Q: What does r²SCAN+rVV10 give for Mg(NO3)2·6H2O (P21/c)?
A: The distance between the nearest hydrogen and oxygen atoms is 0.97 Å, the distance between the nearest nitrogen and oxygen atoms is 1.25 Å and the distance between the nearest magnesium and oxygen atoms is 2.05 Å.

Task: estimate the r2SCAN result for CaNi2Zn5 (Immm, #71).
Answer: worst-axis ρ0λ 12.6 ×10⁻¹⁶ Ω m²

Q: What does r2SCAN give for V2CrMn3 (P4/mmm) (remark: may be wrong, to judge by measurements)?
A: The site-averaged V spin moment (incl. induced contributions) is 2.54 μ_B and the site-averaged Cr spin moment (incl. induced contributions) is 3.23 μ_B.

Q: What does r2SCAN give for CrMnCo2 (P4/mmm, #123) (remark: elastically unstable)?
A: The volumetric mass density is 7.81 g cm⁻³.

Task: estimate the r2SCAN result for BaMg11 (I41/amd).
Answer: absorptive part of the interband relative permittivity at 3 eV 4.2 and absorptive part of the interband relative permittivity at 5 eV 1.0

Q: What does r2SCAN give for BaNi10P6 (Cmce, #64)?
A: The ωp is 1.80 eV, the root-mean-square Fermi velocity is 1.68 ×10⁵ m/s, the ρλ is 28.6 ×10⁻¹⁶ Ω m², the minimum plasma frequency is 1.57 eV, the Drude plasma energy (maximum over directions) is 2.06 eV and the best-axis ρλ is 23.8 ×10⁻¹⁶ Ω m².

Task: estimate the r²SCAN+rVV10 result for YSb3S6 (P21/m).
Answer: elastic stiffness constant C11 51.1 GPa, elastic stiffness constant C12 25.4 GPa, elastic stiffness constant C13 20.4 GPa, elastic stiffness constant C22 108 GPa, elastic stiffness constant C23 22.2 GPa and elastic stiffness constant C33 43.4 GPa

Q: What does r2SCAN give for ScHf4Fe5 (P4/mmm)?
A: The ωp is 3.89 eV, the root-mean-square Fermi velocity is 6.25 ×10⁵ m/s, the ρλ is 20.6 ×10⁻¹⁶ Ω m², the minimum plasma frequency is 3.26 eV, the Drude plasma energy (maximum over directions) is 4.17 eV and the best-axis ρλ is 17.8 ×10⁻¹⁶ Ω m².